Simulation summary

crystal  symmetry  case  method  remark  result
TaVPt8  Cmmm, No. 65  -  PET-OMAD-S (machine-learned potential)  -  bulk modulus B 250 GPa
Ga2Si2O7  C2/m  -3.6% uniaxial strain along [001]  TASK  -  computed band gap 5.73 eV
BaZrPI  R3m, No. 160  -  GGA-PBEsol  -  cell volume per atom 27.9 Å³/atom
CsKSeF6  P312, No. 149  -  r²SCAN  -  heat of formation -2.37 eV atom⁻¹
NaBiS2  Cm, No. 8  -  HSE  -  D_calc 4.998 g/cc; nearest-neighbor distance averaged over all atoms 2.702 Å; unit cell dimension a 13.87 Å; b-axis lattice constant 7.927 Å; c-axis lattice parameter 8.513 Å; interaxial angle β in the conventional cell 122.8 °
NaMgSbI6  P312, No. 149  -  LDA  doubtful  effective mass of electrons 0.90 m_e
K2CdSiSe4  I-42m  -  MS0  -  effective mass of electrons 0.25 m_e
MgAlGaHfO6  R3  -  r²SCAN  doubtful  harmonic mean of the directional hole effective masses 2.756 m_e